YBa2Cu3O7 in Pmmm
functional: GGA-PBEsol
distance from Y to its farthest first-shell neighbor: 2.387 Å

YSc₂N₃ in #71, at a pressure of 2 GPa
functional: GGA-PBE
distance from Y to its farthest first-shell neighbor: 2.380 Å
relative volume change: -1.077 %

YSc6N7 in C2/m, +2% biaxial strain in the (010) plane
functional: GGA-PBEsol
distance from Y to its farthest first-shell neighbor: 2.372 Å
strain along the (010) plane normal: -0.896 %

YTaO₄ in #4, +1.6% equibiaxial strain in (001)
functional: GGA-PBEsol
distance from Y to its farthest first-shell neighbor: 2.449 Å
strain along the (001) plane normal: -1.429 %

Y2GaSn2As in Amm2
functional: GGA-PBE
distance from Y to its farthest first-shell neighbor: 3.399 Å

YMn₂O₄ in #15, +1% equibiaxial strain in (001)
functional: GGA-PBE
remark: not the ground state
distance from Y to its farthest first-shell neighbor: 2.276 Å
strain along the (001) plane normal: -1.192 %

weberite-type Y₃TaO₇ in #20
functional: GGA-PBEsol
distance from Y to its farthest first-shell neighbor: 2.426 Å

Y₄AsO₄Cl in #10, -1% [010] uniaxial strain
functional: r²SCAN
distance from Y to its farthest first-shell neighbor: 2.340 Å
average Poisson strain: 0.283 %

Y₃BiO₄Se₂ in #38, +1% equibiaxial strain in (010)
functional: r²SCAN
distance from Y to its farthest first-shell neighbor: 2.257 Å
strain along the (010) plane normal: -0.528 %

La₃YO₆ in #8, -2% equibiaxial strain in (001)
functional: GGA-PBEsol
distance from Y to its farthest first-shell neighbor: 2.665 Å
strain along the (001) plane normal: 1.105 %

Y₂GeSiO₇ in #6, -2% equibiaxial strain in (001)
functional: GGA-PBE
distance from Y to its farthest first-shell neighbor: 2.555 Å
strain along the (001) plane normal: 1.520 %

Y₆ScGaN₈ in #12, -0.5% [001] uniaxial strain
functional: GGA-PBE
distance from Y to its farthest first-shell neighbor: 2.457 Å
average Poisson strain: 0.114 %

YNbCoAu in Amm2, -0.75% uniaxial strain along [001]
functional: r²SCAN
distance from Y to its farthest first-shell neighbor: 2.831 Å
average Poisson strain: 0.262 %

YAlO₃ in #62
functional: GGA-PBEsol
distance from Y to its farthest first-shell neighbor: 2.579 Å

YLuSi₂O₇ in #12, -0.5% equibiaxial strain in (100)
functional: r²SCAN
distance from Y to its farthest first-shell neighbor: 2.326 Å
strain along the (100) plane normal: 0.557 %

YScGa₄N₆ in #8, +1.2% equibiaxial strain in (001)
functional: GGA-PBE
distance from Y to its farthest first-shell neighbor: 2.375 Å
strain along the (001) plane normal: -1.130 %

YFeCu in #74, +1% equibiaxial strain in (001)
functional: GGA-PBE
distance from Y to its farthest first-shell neighbor: 3.210 Å
strain along the (001) plane normal: -1.050 %

orthorhombic YCrO₃, -1.5% equibiaxial strain in (001)
functional: GGA-PBE
remark: not the ground state
distance from Y to its farthest first-shell neighbor: 2.646 Å
strain along the (001) plane normal: 1.392 %

YSc₅N₆ in #47
functional: r²SCAN
distance from Y to its farthest first-shell neighbor: 2.368 Å

YGaSc₂Al₂N₆ in #5, at a pressure of 6 GPa
functional: GGA-PBE
distance from Y to its farthest first-shell neighbor: 2.334 Å
relative volume change: -3.303 %

NaY₂CuS₄ in #63, -0.75% [001] uniaxial strain
functional: GGA-PBEsol
distance from Y to its farthest first-shell neighbor: 2.739 Å
average Poisson strain: 0.233 %

YHfCo₁₁ in #44
functional: GGA-PBEsol
distance from Y to its farthest first-shell neighbor: 3.215 Å

YF3 in Pnma
functional: GGA-PBE
distance from Y to its farthest first-shell neighbor: 2.367 Å

Y2GeO5 in C2/c, +2.4% biaxial strain in the (100) plane
functional: GGA-PBEsol
distance from Y to its farthest first-shell neighbor: 2.845 Å
strain along the (100) plane normal: -1.597 %

La₂YTaO₇ in #65, at a pressure of 5 GPa
functional: GGA-PBEsol
distance from Y to its farthest first-shell neighbor: 2.547 Å
relative volume change: -3.348 %

Y₃Sc₄N₇ in #8, -1% equibiaxial strain in (001)
functional: r²SCAN
distance from Y to its farthest first-shell neighbor: 2.427 Å
strain along the (001) plane normal: 0.475 %

La₄YLuO₉ in #8, +0.5% equibiaxial strain in (100)
functional: GGA-PBEsol
distance from Y to its farthest first-shell neighbor: 2.243 Å
strain along the (100) plane normal: -0.566 %

Y₂HfTiO₇ in #8, at a pressure of 5 GPa
functional: r²SCAN
distance from Y to its farthest first-shell neighbor: 2.554 Å
relative volume change: -3.465 %

YScInN3 in Imm2, -2.4% biaxial strain in the (001) plane
functional: GGA-PBEsol
distance from Y to its farthest first-shell neighbor: 2.361 Å
strain along the (001) plane normal: 1.606 %

Y2AlBN4 in Cm, at 7.5 GPa
functional: r²SCAN
distance from Y to its farthest first-shell neighbor: 2.805 Å
relative volume change: -6.447 %

YScNb₂O₈ in #1, -1% [010] uniaxial strain
functional: GGA-PBE
distance from Y to its farthest first-shell neighbor: 2.379 Å
average Poisson strain: 0.260 %